DFT results

Formula & Symmetry & Case & Theory & Result \\
\hline
Pd3Se4 & I4_1/amd, tetragonal & tellurium substituting for selenium, site fraction 1/16 & HSE & near-Fermi-level density of states (DOS, window half-width ≈ 0.4 eV) 0.342 states/eV per atom \\
Ti2CoCu(110) surface & P4mm, tetragonal & 8.6 Å thick film & GGA-PBEsol & total magnetic moment per atom 0.0 μ_B/atom \\
Nb2CSi & P6_3/mmc, hexagonal & hafnium substituting for niobium, site fraction 1/16 & r²SCAN & near-Fermi-level density of states (DOS, window half-width ≈ 0.4 eV) 0.359 states/eV per atom \\
Y2Pd2Ga3 & C2/m, monoclinic & neutral missing palladium atom, simulation box of 28 atoms & GGA-PBEsol & near-Fermi-level density of states (DOS, window half-width ≈ 0.4 eV) 0.586 states/eV per atom \\